DFT results

When diffusion of the Al vacancy along the Σ5 (210)[001] symmetric tilt grain boundary in CsCl-type RuAl is calculated with RPBE (remark: not checked against measurements; not relaxed in its magnetic state), the migration barrier in the easiest direction minus the bulk's is -1.13 eV and the migration barrier in the easiest direction minus the bulk's, plus the segregation energy is -2.16 eV.